Simulation summary

OH-terminated amorphous HfO₂ (6.7 OH nm⁻²), O atom (bonded to C and Hf, and to Hf of the surface; accepting an H bond from O; one of 3 alike) of intact adsorbed Hf(OMe)4, coverage 0.84 × 10¹⁴ cm⁻² | r²SCAN ΔSCF on r²SCAN+rVV10 geometries (remark: not checked against measurements; one small patch, and a learned potential made the glass) | O 1s core-level shift with respect to O bound to C and Hf in gaseous hafnium tetramethoxide: -1.07 eV | initial-state part of the O 1s shift (relative to O bonded to C and Hf in gaseous Hf(OMe)4): 0.22 eV | final-state (screening) part of the O 1s shift (relative to O bonded to C and Hf in gaseous Hf(OMe)4): -1.29 eV
ordinary near-interface As–As bond in Al₂O₃/In₀.₅Ga₀.₅As(001) (As-terminated substrate), 1.2 Å into the In0.5Ga0.5As from interface 1, the upper As-terminated (001) face of In0.5Ga0.5As against Al2O3, total charge 0, reaction: among the atoms of As-As + H2O, a step that breaks As-Al and O-H and forms As-H | RPBE (remark: one path at one site in one model; a more direct path may be much lower; not checked against measurements) | E_a,fwd: 0.46 eV | reverse energy barrier: 0.98 eV
bilayer PtSe₂ stacked AbC AcB with one layer rotated in plane by 180°, ε_xx = ε_yy = +2%, atomic planes listed from the bottom, A/B/C for anions and a/b/c for cations | r²SCAN+rVV10 (remark: not checked against measurements) | vertical separation between the closest atomic planes of neighboring layers: 2.904 angstrom | electrostatic potential of the top vacuum region relative to the bottom one: 83.7 mV | interlayer shear mode frequency in the rigid-layer approximation: 17.2 1/cm | rigid-layer compressional mode frequency: 26.4 1/cm | difference in mean electrostatic potential at the atomic sites (upper layer minus lower): 73.5 mV | areal density of electrons transferred from the bottom to the top layer: -3.09 ×10¹² cm⁻²
wurtzite GaN, P dopant on a Ga site, at the chemical-potential limit giving the lowest formation energy, Δμ(P) = -0.78 eV, Δμ(Ga) = -0.27 eV (elemental references) | r²SCAN with HSE06 band edges (remark: not checked against measurements) | formation energy (charge +2, Fermi level at VBM): -2.44 eV | defect formation energy at mid-gap: 0.77 eV